Simulation summary

According to r²SCAN molecular dynamics, one impact of a neutral 8 eV He atom on bare W(100) (incident along the normal, on a line that passes 0.42 Å from W at the top and 1.76 Å from W 1.5 Å below the top, slab at 0 K, depths below the host's highest atom, negative above it) (remark: one trajectory, not a mean) has a depth of the projectile (at 0.7 fs) of -3.47 Å, a depth of the projectile (at 4 fs) of -2.82 Å, a depth of the projectile (at 7.3 fs) of -2.17 Å, a depth of the projectile (at 10.7 fs) of -1.52 Å, a depth of the projectile (at 13.7 fs) of -1.15 Å and a depth of the projectile (at 16.4 fs) of -1.29 Å.
According to r²SCAN molecular dynamics, one impact of a neutral 4 eV Xe atom on bare (111) face of Pt (projectile launched 45° from the normal, aimed to miss one top-layer platinum atom by 1.84 Å and another by 1.91 Å, 0 K substrate, depths taken from the highest host atom, negative above it) (remark: one trajectory, not a mean) has a depth of the projectile (at 1.3 fs) of -4.32 Å, a depth of the projectile (at 27.2 fs) of -3.86 Å, a depth of the projectile (at 53.7 fs) of -3.40 Å, a depth of the projectile (at 80.2 fs) of -2.93 Å, a depth of the projectile (at 107.4 fs) of -2.49 Å and a depth of the projectile (at 136.7 fs) of -2.12 Å.
At the r²SCAN molecular dynamics level, one impact of a neutral 15 eV Ar atom on fluorinated monoclinic HfO2(-111), with 18.3 F per nm² (incident along the normal, aimed at a point 0.1 Å from the highest Hf atom, on a line that passes 0.54 Å from F 1.8 Å above the top and 0.10 Å from Hf at the top, slab at 0 K, depths below the host's highest atom, negative above it) (remark: one trajectory, not a mean) shows a depth of the projectile (at 64.2 fs) of -2.03 Å, a depth of the projectile (at 92.9 fs) of -2.08 Å, a depth of the projectile (at 119.9 fs) of -2.47 Å, a depth of the projectile (at 140.9 fs) of -2.92 Å, a depth of the projectile (at 182.9 fs) of -3.96 Å and a depth of the projectile (at 203.9 fs) of -4.49 Å.
At the r²SCAN molecular dynamics level, one impact of a neutral 25 eV Ar atom on Si(100)-(2×1) surface with all dimers doubly occupied by Cl (one per dimer atom) (incident along the normal, on a line that passes 1.91 Å from Si 1.2 Å below the top and 0.14 Å from Si 2.5 Å below the top, slab at 0 K, depths below the host's highest atom, negative above it) (remark: the slab is thin for this impact; one trajectory, not a mean) shows a depth of the projectile (at 1.2 fs) of -4.56 Å, a depth of the projectile (at 7.1 fs) of -3.91 Å, a depth of the projectile (at 13 fs) of -3.26 Å, a depth of the projectile (at 19 fs) of -2.61 Å, a depth of the projectile (at 25.1 fs) of -1.96 Å and a depth of the projectile (at 31.2 fs) of -1.31 Å.
At the r²SCAN molecular dynamics level, one impact of a neutral 25 eV Cl atom on bare (110) face of Mo (perpendicular impact on a slab at 0 K, lateral offsets of 0.87 Å from an uppermost Mo and 0.84 Å from Mo lying 2.1 Å below the top, depth positive below the highest host atom) (remark: one trajectory, not a mean) shows a depth of the projectile (at 32.2 fs) of -0.86 Å, a depth of the projectile (at 42.2 fs) of -1.16 Å, a depth of the projectile (at 51 fs) of -1.72 Å, a depth of the projectile (at 59.6 fs) of -2.28 Å and a depth of the projectile (at 68.5 fs) of -2.82 Å.
According to r²SCAN molecular dynamics, one impact of a neutral 25 eV H atom on bare (0001) face of Ru (normally incident on a substrate at 0 K, aimed 0.1 Å off the outermost ruthenium atom, along a line 0.10 Å from top-layer ruthenium and 1.48 Å from ruthenium 2.0 Å beneath the top, depths from the outermost substrate atom, negative on the vacuum side) (remark: the pseudopotentials make the closest collision's repulsion too high; one trajectory, not a mean; leaves out the loss to the electrons, which may be larger) has a depth of the projectile (at 5.3 fs) of -1.84 Å and a depth of the projectile (at 6.2 fs) of -2.43 Å.
At the r²SCAN molecular dynamics level, one impact of a neutral 30 eV Ar atom on graphite(0001) (incident along the normal, aimed at a point 0.1 Å from the highest C atom, on a line that passes 0.10 Å from C at the top and 1.36 Å from C at the top, slab at 0 K, depths below the host's highest atom, negative above it) (remark: one trajectory, not a mean) shows a depth of the projectile (at 1.1 fs) of -3.42 Å, a depth of the projectile (at 6.5 fs) of -2.77 Å, a depth of the projectile (at 12 fs) of -2.12 Å, a depth of the projectile (at 17.9 fs) of -1.48 Å, a depth of the projectile (at 22.5 fs) of -1.11 Å and a depth of the projectile (at 29.4 fs) of -0.79 Å.
According to r²SCAN molecular dynamics, one impact of a neutral 35 eV Ar atom on bare Cu(111) (incident along the normal, aimed at a point 0.1 Å from the highest Cu atom, on a line that passes 0.10 Å from Cu at the top and 1.36 Å from Cu 2.1 Å below the top, slab at 0 K, depths below the host's highest atom, negative above it) (remark: one trajectory, not a mean) has a depth of the projectile (at 1 fs) of -3.97 Å, a depth of the projectile (at 6 fs) of -3.32 Å, a depth of the projectile (at 11 fs) of -2.67 Å, a depth of the projectile (at 16 fs) of -2.02 Å, a depth of the projectile (at 21.4 fs) of -1.38 Å and a depth of the projectile (at 23.9 fs) of -1.19 Å.
At the r²SCAN molecular dynamics level, one impact of a neutral 5 eV Cl atom on rearranged form of amorphous SiO2 with F (incident along the normal, aimed at a point 0.1 Å from the highest Si atom, on a line that passes 0.89 Å from F 0.8 Å above the top and 0.10 Å from Si 0.4 Å below the top, slab at 0 K, depths below the host's highest atom, negative above it) (remark: one trajectory, not a mean; a learned potential made the glass) shows a depth of the projectile (at 1.3 fs) of -3.98 Å, a depth of the projectile (at 13.3 fs) of -3.35 Å, a depth of the projectile (at 25.4 fs) of -2.72 Å, a depth of the projectile (at 35.2 fs) of -2.28 Å, a depth of the projectile (at 42.4 fs) of -2.05 Å and a depth of the projectile (at 70.4 fs) of -1.54 Å.
At the r²SCAN molecular dynamics level, one impact of a neutral 25 eV Ar atom on p(2×2) buckled-dimer model of the bare Si0.5Ge0.5(100) surface (θ = 0° from the surface normal, impact parameter b = 0.68 Å (Ge, depth 4.4 Å) and 1.25 Å (Si, depth 5.8 Å), T_slab = 0 K, depth = 0 at the topmost host atom, negative above) (remark: the slab is thin for this impact; one trajectory, not a mean) shows a depth of the projectile (at 425.2 fs) of -2.37 Å.
At the r²SCAN molecular dynamics level, one impact of a neutral 15 eV Ar atom on MoS2 monolayer (perpendicular incidence, nominal impact point 0.1 Å from the midpoint of the top layer's widest interatomic gap, incidence axis 1.73 and 1.87 Å from S atoms in that layer, Ts = 0 K, depth zero at the host's topmost atom and increasing into the bulk) (remark: one trajectory, not a mean) shows a depth of the projectile (at 1.3 fs) of -3.29 Å, a depth of the projectile (at 8.9 fs) of -2.64 Å, a depth of the projectile (at 16.7 fs) of -1.99 Å, a depth of the projectile (at 25 fs) of -1.35 Å, a depth of the projectile (at 33.2 fs) of -0.85 Å and a depth of the projectile (at 39 fs) of -0.62 Å.